Computed values

- K4RaH6 (Cmcm, no. 63): r2SCAN mean Bader charge (K) 0.78 e, mean Bader charge (Ra) 1.47 e, mean Bader charge (H) -0.77 e
- Ba3SrPa2O9 (C2, no. 5): r2SCAN mean Bader charge (Ba) 1.58 e, mean Bader charge (Sr) 1.59 e, mean Bader charge (Pa) 2.88 e, mean Bader charge (O) -1.34 e
- NiPtCuGa (Pmmm, no. 47): r2SCAN mean Bader charge (Ni) 0.03 e, mean Bader charge (Pt) -0.88 e, mean Bader charge (Cu) 0.18 e, mean Bader charge (Ga) 0.67 e
- Li2BeSiS4 (I-4, no. 82): r2SCAN mean Bader charge (Li) 0.89 e, mean Bader charge (Be) 1.68 e, mean Bader charge (Si) 2.71 e, mean Bader charge (S) -1.54 e
- Ti8Co2PdSb4 (I-42m, no. 121): r2SCAN mean Bader charge (Ti) 1.14 e, mean Bader charge (Co) -1.79 e, mean Bader charge (Pd) -0.61 e, mean Bader charge (Sb) -1.24 e
- TaNi2Au (I-4m2, no. 119): r2SCAN mean Bader charge (Ta) 1.45 e, mean Bader charge (Ni) -0.24 e, mean Bader charge (Au) -0.97 e
- MoNi4Pd3 (I4/mmm): r2SCAN mean Bader charge (Mo) 0.87 e, mean Bader charge (Ni) 0.04 e, mean Bader charge (Pd) -0.34 e
- NbCrB4 (P6/mmm, no. 191): r2SCAN mean Bader charge (Nb) 1.43 e, mean Bader charge (Cr) 1.12 e, mean Bader charge (B) -0.64 e
- Y2CuSe (Cmcm): r2SCAN mean Bader charge (Y) 1.62 e, mean Bader charge (Cu) -1.61 e, mean Bader charge (Se) -1.62 e
- TiPdCuGa (F-43m, no. 216): r2SCAN mean Bader charge (Ti) 1.44 e, mean Bader charge (Pd) -1.13 e, mean Bader charge (Cu) -0.39 e, mean Bader charge (Ga) 0.08 e
- YScZr2Sb2 (I4mm): r2SCAN mean Bader charge (Y) 1.52 e, mean Bader charge (Sc) 1.41 e, mean Bader charge (Zr) 0.55 e, mean Bader charge (Sb) -2.01 e
- B1 CeP: r2SCAN+rVV10 mean Bader charge (Ce) 1.67 e, mean Bader charge (P) -1.67 e